- CuAl2 (copper dialuminide) [No. 140], Pt diffusion via vacancies, starting from Pt on Al's site and a vacancy of Al, whose lowest pair has Pt moved to Cu's site, rich limits set by the pure elements or spontaneous vacancies, ignoring other compounds: optB86b-vdW on r2SCAN geometries (remark: the same calculation in r2SCAN missed its lab check; diffusion in real samples may be far faster) activation energy of diffusion with equilibrium vacancies (Cu-rich) 1.66 eV, activation energy of diffusion with equilibrium vacancies (Al-rich) 1.90 eV
- Ta2C (tantalum hemicarbide) [No. 164], Rh diffusion via vacancies, on Ta's site, paired with a vacancy of Ta, rich limits set by the pure elements or spontaneous vacancies, ignoring other compounds: PBEsol on r2SCAN geometries (remark: the same calculation in r2SCAN missed its lab check; diffusion in real samples may be far faster) activation energy of diffusion with equilibrium vacancies (Ta-rich) 8.36 eV, activation energy of diffusion with equilibrium vacancies (C-rich) 7.36 eV
- Ni2Si (dinickel silicide) [No. 62], Ga diffusion via vacancies, on Ni's site, paired with a vacancy of Ni, axes b < a < c, rich limits set by the pure elements or spontaneous vacancies, ignoring other compounds: optB86b-vdW on r2SCAN geometries (remark: the same calculation in r2SCAN missed its lab check; diffusion in real samples may be far faster) activation energy of diffusion with equilibrium vacancies (Ni-rich) 2.09 eV, activation energy of diffusion with equilibrium vacancies (Si-rich) 1.28 eV
- Nb4N3 [No. 139], La diffusion via vacancies, on Nb's site, paired with a vacancy of Nb, rich limits set by the pure elements or spontaneous vacancies, ignoring other compounds: optB86b-vdW on r2SCAN geometries (remark: the same calculation in r2SCAN missed its lab check; diffusion in real samples may be far faster) activation energy of diffusion with equilibrium vacancies (Nb-rich) 5.16 eV, activation energy of diffusion with equilibrium vacancies (N-rich) 3.15 eV
- ZrC (zirconium monocarbide) [No. 225], Ni diffusion via vacancies, on Zr's site, paired with a vacancy of Zr, rich limits set by the pure elements or spontaneous vacancies, ignoring other compounds: PBEsol on r2SCAN geometries (remark: the same calculation in r2SCAN missed its lab check; a lower path may be missing; diffusion in real samples may be far faster) activation energy of diffusion with equilibrium vacancies (Zr-rich) 9.24 eV, activation energy of diffusion with equilibrium vacancies (C-rich) 8.27 eV
- IrO2 (iridium dioxide) [No. 136], Be diffusion via vacancies, on Ir's site, paired with a vacancy of Ir, rich limits set by the pure elements or spontaneous vacancies, ignoring other compounds: RPBE on r2SCAN geometries (remark: the same calculation in r2SCAN missed its lab check; a structure wasn't relaxed in its final electronic state; a lower path may be missing; diffusion in real samples may be far faster) activation energy of diffusion with equilibrium vacancies (Ir-rich) 5.40 eV, activation energy of diffusion with equilibrium vacancies (O-rich) 3.58 eV
- MoN [Pnma], Ca migration by the vacancy mechanism, on Mo's site, paired with a vacancy of Mo, axes b < c < a, rich limits set by the pure elements or spontaneous vacancies, ignoring other compounds: PBEsol on r2SCAN geometries (remark: the same calculation in r2SCAN missed its lab check; the perfect host can distort, which makes this less sure; a structure wasn't relaxed in its final electronic state; diffusion in real samples may be far faster) activation energy of diffusion with equilibrium vacancies (Mo-rich) 3.86 eV, activation energy of diffusion with equilibrium vacancies (N-rich) 2.79 eV
- Ta (tantalum metal) [No. 229], Ca diffusion via vacancies, on Ta's site, paired with a vacancy of Ta: PBEsol on r2SCAN geometries (remark: the same calculation in r2SCAN missed its lab check on differences between solutes; may not be converged with the cell's size) activation energy of diffusion with equilibrium vacancies 3.19 eV, activation energy of diffusion at a fixed vacancy concentration -0.08 eV
- NbC (niobium(IV) carbide) [No. 225], Zn diffusion via vacancies, on Nb's site, paired with a vacancy of Nb, rich limits set by the pure elements or spontaneous vacancies, ignoring other compounds: optB86b-vdW on r2SCAN geometries (remark: the same calculation in r2SCAN missed its lab check; diffusion in real samples may be far faster) activation energy of diffusion with equilibrium vacancies (Nb-rich) 7.93 eV, activation energy of diffusion with equilibrium vacancies (C-rich) 7.80 eV
- RuSi (ruthenium monosilicide) [No. 221], Pd diffusion via vacancies, on Ru's site, paired with a vacancy of Ru, rich limits set by the pure elements or spontaneous vacancies, ignoring other compounds: RPBE on r2SCAN geometries (remark: the same calculation in r2SCAN missed its lab check; may not be converged with the cell's size; an upper bound; diffusion in real samples may be far faster) activation energy of diffusion with equilibrium vacancies (Ru-rich) 4.33 eV, activation energy of diffusion with equilibrium vacancies (Si-rich) 3.86 eV
- TaN (tantalum mononitride) [No. 187], Rh diffusion via vacancies, on N's site, paired with a vacancy of N, rich limits set by the pure elements or spontaneous vacancies, ignoring other compounds: PBEsol on r2SCAN geometries (remark: the same calculation in r2SCAN missed its lab check; diffusion in real samples may be far faster) activation energy of diffusion with equilibrium vacancies (Ta-rich) 5.13 eV, activation energy of diffusion with equilibrium vacancies (N-rich) 7.79 eV
- TiSi2 (titanium disilicide) [No. 63], Ni diffusion via vacancies, on Ti's site, paired with a vacancy of Ti, axes a < c < b, rich limits set by the pure elements or spontaneous vacancies, ignoring other compounds: optB86b-vdW on r2SCAN geometries (remark: the same calculation in r2SCAN missed its lab check; diffusion in real samples may be far faster) activation energy of diffusion with equilibrium vacancies (Ti-rich) 6.33 eV, activation energy of diffusion with equilibrium vacancies (Si-rich) 4.63 eV
- Ti3SiC2 (titanium silicocarbide) [No. 194], Pt diffusion via vacancies, on Si's site, paired with a vacancy of Si: RPBE on r2SCAN geometries (remark: the same calculation in r2SCAN missed its lab check; diffusion in real samples may be far faster) activation energy of diffusion with equilibrium vacancies (against bulk Si) 2.59 eV
- TiTaN2 [No. 141], migration of the Bi_N–Vac_N pair, an ordered alloy: DFT (r2SCAN) (remark: this method missed its lab check; diffusion in real samples may be far faster) activation energy of diffusion with equilibrium vacancies (against N2) 4.12 eV
- RuTi [No. 221], Fe diffusion via vacancies, on Ru's site, paired with a vacancy of Ru, rich limits set by the pure elements or spontaneous vacancies, ignoring other compounds: optB86b-vdW on r2SCAN geometries (remark: the same calculation in r2SCAN missed its lab check; an upper bound; diffusion in real samples may be far faster) activation energy of diffusion with equilibrium vacancies (Ru-rich) 6.69 eV, activation energy of diffusion with equilibrium vacancies (Ti-rich) 5.16 eV
- Al (aluminum) [No. 225], Cu diffusion via vacancies, on Al's site, paired with a vacancy of Al: optB86b-vdW on r2SCAN geometries (remark: the same calculation in r2SCAN missed its lab check on differences between solutes) activation energy of diffusion with equilibrium vacancies 1.08 eV, activation energy of diffusion at a fixed vacancy concentration 0.56 eV